Simulation summary

Within DFT-HSE06, BaSbBr (Pnma) is found to have a calculated band gap of 0.00 eV. Si<sub>4</sub>BC<sub>4</sub>S (#156) was studied in DFT-HSE06, where its calculated band gap equals 2.20 eV. Within DFT-r2SCAN, Pa2Ru3Ga (R-3m) is found to have a calculated band gap of 0.00 eV. Mg2ZnS3 (C2/m) was studied in DFT-HSE06, where its calculated band gap equals 2.69 eV. Mo<sub>6</sub>PaS<sub>8</sub> (#148) was studied in DFT-r2SCAN, where its calculated band gap equals 0.44 eV. ScHoO<sub>2</sub>Br<sub>2</sub> (#59) was studied in DFT-HSE06 (remark: 4f levels left out), where its calculated band gap equals 4.42 eV. Within r2SCAN+D4, Bi3Sb (Cmc21) (no spin) is found to have a calculated band gap of 0.00 eV. LiPO3 (I-42d) was studied in DFT-HSE06, where its calculated band gap equals 7.87 eV.